Simulation summary

1. 8H-SiC, +0.5% biaxial strain parallel to (0001): r²SCAN cell parameter a 3.094 angstrom, unit-cell parameter c 20.11 angstrom, D_calc 3.195 g/cm³, average nearest-neighbor distance 1.889 angstrom, distance from silicon to the closest atom in its first coordination shell 1.888 angstrom, largest Si–ligand distance in the first coordination shell 1.894 angstrom [measured: unstrained SiC (8H, P63mc): a = 3.078, c = 20.108 Å; unstrained SiC (phase not stated): density 3200 kg/m³ (filament)]